Calculated properties

crystal & symmetry & case & theory & remark & phonon-induced electrical resistivity parallel to the basal plane at room temperature [micro-ohm cm] & phonon-limited electrical resistivity ρc at room temperature [micro-ohm cm] & e-ph coupling constant & electronic mean free path at room temperature [nm] \\
\hline
CaNi2Si & P63/mmc & - & PBEsol & - & 8.084 & 43.06 & 0.324 & 9.297 \\
PdNiGe & No. 129 & under uniaxial strain of +1% in the [001] direction, other dimensions fixed & PBEsol & - & 12.34 & 12.98 & 0.124 & 24.96 \\
In3P2As & P-3m1 & +1% uniaxial strain along [0001] & r2SCAN & - & 47.26 & 51.91 & 1.155 & 2.720 \\
BaPdAlGa & No. 160 & - & r2SCAN & doubtful & 102.5 & 418.1 & 3.406 & 1.786 \\